Calculated properties

reaction Ru(C2H5)Cp(CO)2* → RuCp(CO)2* + C2H5* on Ru(0001) by r²SCAN+rVV10//rev-vdW-DF2 (remark: the same calculation in rev-vdW-DF2 missed its lab check) → activation barrier from the adsorbed reactant 0.40 eV, energy of the transition state relative to the gas-phase reactant -2.91 eV
surface reaction Rh(cyclo[C(CH2)CHCHCHCH])_ads → Rh_ads + cyclo[C(CH2)CHCHCHCH]_ads on Rh(211) by rev-vdW-DF2 (remark: this method missed its lab check) → activation barrier from the adsorbed reactant 0.48 eV
reaction dmbd* → CH3C(CH2)C(CH2)CH2* + H* on Ru/Si-terminated CsCl-type RuSi(110), dmbd: 2,3-dimethylbutadiene by RPBE//rev-vdW-DF2 → activation barrier from the adsorbed reactant 0.92 eV, energy of the transition state relative to the gas-phase reactant 1.02 eV
MoO(OH)N* dissociation to MoO2N* and H* on the Mo/N termination of β-Mo2N(001) by optB88-vdW//rev-vdW-DF2 (remark: the same calculation in rev-vdW-DF2 missed its lab check) → activation barrier from the adsorbed reactant 1.20 eV